Computed values

optB88-vdW//rev-vdW-DF2 predicts that Al(Me-amd)(C2H5)2 adsorbed on Al/Cu-terminated η2-CuAl(001) (axes b < c < a) (Me-amd: N,N'-dimethylacetamidinate) (remark: the same calculation in rev-vdW-DF2 missed its lab check on binding energies) has an adsorption Gibbs free energy ΔG_ads(T, p) at T = 200 °C and p = 10 Pa, harmonic approximation of -0.35 eV, an adsorption Gibbs free energy ΔG_ads(T, p) at T = 300 °C and p = 10 Pa, harmonic approximation of 0.02 eV and an adsorption Gibbs free energy ΔG_ads(T, p) at T = 400 °C and p = 10 Pa, harmonic approximation of 0.38 eV.

optB88-vdW//rev-vdW-DF2 gives AlI adsorbed on Al-terminated NiAl(100) (remark: the same calculation in rev-vdW-DF2 missed its lab check on binding energies) an adsorption Gibbs free energy ΔG_ads(T, p) at T = 200 °C and p = 10 Pa, harmonic approximation of -1.50 eV, an adsorption Gibbs free energy ΔG_ads(T, p) at T = 300 °C and p = 10 Pa, harmonic approximation of -1.25 eV and an adsorption Gibbs free energy ΔG_ads(T, p) at T = 400 °C and p = 10 Pa, harmonic approximation of -1.01 eV.

optB88-vdW//rev-vdW-DF2 predicts that O2 adsorbed on Al-terminated Ni2Al3(10-11) (remark: the same calculation in rev-vdW-DF2 missed its lab check on binding energies; some starts fell apart, so it may be short-lived) has an adsorption Gibbs free energy ΔG_ads(T, p) at T = 200 °C and p = 10 Pa, harmonic approximation of -2.91 eV, an adsorption Gibbs free energy ΔG_ads(T, p) at T = 300 °C and p = 10 Pa, harmonic approximation of -2.67 eV and an adsorption Gibbs free energy ΔG_ads(T, p) at T = 400 °C and p = 10 Pa, harmonic approximation of -2.42 eV.

RPBE//rev-vdW-DF2 gives Al(N(CH₃)₂)F₂ adsorbed on the aluminum-terminated (110) face of D0₂₃-type ZrAl₃ (remark: the same calculation in rev-vdW-DF2 missed its lab check on binding energies) an adsorption Gibbs free energy ΔG_ads(T, p) at T = 200 °C and p = 10 Pa, harmonic approximation of -0.25 eV, an adsorption Gibbs free energy ΔG_ads(T, p) at T = 300 °C and p = 10 Pa, harmonic approximation of 0.03 eV and an adsorption Gibbs free energy ΔG_ads(T, p) at T = 400 °C and p = 10 Pa, harmonic approximation of 0.31 eV.

rev-vdW-DF2 gives Al(Me-amd)(C₂H₅)₂/RhAl(110) (Al/Rh termination) (Me-amd: N,N'-dimethylacetamidinate) (remark: this method missed its lab check on binding energies) an adsorption Gibbs free energy ΔG_ads(T, p) at T = 200 °C and p = 10 Pa, harmonic approximation of -0.14 eV and an adsorption Gibbs free energy ΔG_ads(T, p) at T = 300 °C and p = 10 Pa, harmonic approximation of 0.21 eV.

optB88-vdW//rev-vdW-DF2 predicts that SiI3CH3 adsorbed on Si-terminated Mo5Si3(110) (remark: the same calculation in rev-vdW-DF2 missed its lab check on binding energies) has an adsorption Gibbs free energy ΔG_ads(T, p) at T = 200 °C and p = 10 Pa, harmonic approximation of 0.44 eV, an adsorption Gibbs free energy ΔG_ads(T, p) at T = 300 °C and p = 10 Pa, harmonic approximation of 0.72 eV and an adsorption Gibbs free energy ΔG_ads(T, p) at T = 400 °C and p = 10 Pa, harmonic approximation of 0.98 eV.

optB88-vdW//rev-vdW-DF2 predicts that HCHO adsorbed on Al/Cu-terminated θ-CuAl₂(101) (remark: the same calculation in rev-vdW-DF2 missed its lab check on binding energies) has an adsorption Gibbs free energy ΔG_ads(T, p) at T = 200 °C and p = 10 Pa, harmonic approximation of -0.37 eV, an adsorption Gibbs free energy ΔG_ads(T, p) at T = 300 °C and p = 10 Pa, harmonic approximation of -0.11 eV and an adsorption Gibbs free energy ΔG_ads(T, p) at T = 400 °C and p = 10 Pa, harmonic approximation of 0.15 eV.